First-principles data

Formula; Case; Method; Remark; Result
amorphous InGaZnO4 with a low mass density of 5.24 g cm⁻³; "O atom (bonded to 2 In and 2 Zn; 3.62 Å from the defect) at an O vacancy (charge +2; the missing O was bonded to 1 In, 1 Ga and 1 Zn; nearest metals In at 2.3 Å, Zn at 2.4 Å, Ga at 2.8 Å, In at 3.1 Å and Ga at 3.4 Å)"; LAK on r²SCAN geometries; "such values missed their lab check; a learned potential made the glass"; ¹⁷O quadrupole coupling C_Q (eQV_zz/h) 3.68 MHz
amorphous InGaZnO_x (In/Ga/Zn molar ratio 1/3/6); O atom (bonded to 1 In, 1 Ga and 1 Zn at 1.83 to 2.09 Å) (the lower in coupling of 2 such), defect-free quenched configuration #4; r²SCAN with semicore states; "such values missed their lab check; a learned potential made the glass"; ¹⁷O quadrupole coupling C_Q (eQV_zz/h) 4.57 MHz
amorphous InGaZnO_x (In/Ga/Zn molar ratio 1/1/2); "O atom (bonded to 3 In and 1 Zn; 2.64 Å from the defect) at interstitial H (charge -1; as a hydroxyl; nearest metals Ga at 2.3 Å, Zn at 2.4 Å, Zn at 2.5 Å, Ga at 2.6 Å and In at 2.8 Å)"; DFT (r2SCAN); "such values missed their lab check; a learned potential made the glass; metals trap two of the electrons, and in HSE06 such forms are almost never as stable as charge +1; includes a lasting rearrangement of the glass"; "¹⁷O quadrupole coupling C_Q (eQV_zz/h) -1.62 MHz; quadrupole asymmetry parameter η 0.82"
amorphous form of In2O3; "O atom (bonded to 3 In; 3.05 Å from the defect) at an O vacancy (charge 0; the missing O was bonded to 3 In; nearest metals In at 1.7 Å, In at 2.0 Å, In at 2.6 Å, In at 3.8 Å and In at 3.8 Å)"; HSE06 on r²SCAN geometries; "such values missed their lab check; a learned potential made the glass; it may ionize in a larger cell"; ¹⁷O quadrupole coupling C_Q (eQV_zz/h) 6.13 MHz
amorphous InGaZnO_x (In/Ga/Zn molar ratio 2/3/1); "O atom (bonded to 2 In and 1 Zn; 3.98 Å from the defect) at interstitial H (charge -1; as a hydroxyl; nearest metals Zn at 2.5 Å, Ga at 2.6 Å, In at 2.8 Å, In at 2.9 Å and In at 3.0 Å)"; DFT (r2SCAN); "such values missed their lab check; a learned potential made the glass; metals trap two of the electrons, and in HSE06 such forms are almost never as stable as charge +1; includes a lasting rearrangement of the glass"; "¹⁷O quadrupole coupling C_Q (eQV_zz/h) 4.44 MHz; quadrupole asymmetry parameter η 0.38"
amorphous In-Ga-Zn oxide (In:Ga:Zn = 1:1:4); "O atom (bonded to 1 In and 3 Zn; 3.14 Å from the defect) at an O vacancy holding one H (charge +1; as H on metal; the missing O was bonded to 1 In and 3 Zn; nearest metals Zn at 1.9 Å, Zn at 1.9 Å, Zn at 1.9 Å, In at 2.4 Å and Zn at 3.4 Å)"; DFT (r2SCAN); "such values missed their lab check; a learned potential made the glass"; "¹⁷O quadrupole coupling C_Q (eQV_zz/h) 2.13 MHz; quadrupole asymmetry parameter η 0.66"
non-crystalline In-Zn oxide of metal composition In:Zn = 1:3; "O atom (bonded to 1 In and 3 Zn; 3.37 Å from the defect) at interstitial H (charge +1; as a hydroxyl; nearest metals Zn at 2.4 Å, Zn at 2.5 Å, Zn at 2.5 Å, Zn at 2.5 Å and In at 2.6 Å)"; LAK on r²SCAN geometries; "such values missed their lab check; a learned potential made the glass"; ¹⁷O quadrupole coupling C_Q (eQV_zz/h) 3.39 MHz
amorphous InGaZnO_x (In/Ga/Zn molar ratio 2/2/1); "O atom (bonded to 1 In and 2 Ga; 3.39 Å from the defect) at interstitial H (charge +1; as a hydroxyl; nearest metals Ga at 2.4 Å, Zn at 2.5 Å, Ga at 2.5 Å, Ga at 2.8 Å and In at 2.9 Å)"; LAK on r²SCAN geometries; "such values missed their lab check; a learned potential made the glass; includes a lasting rearrangement of the glass"; ¹⁷O quadrupole coupling C_Q (eQV_zz/h) 4.93 MHz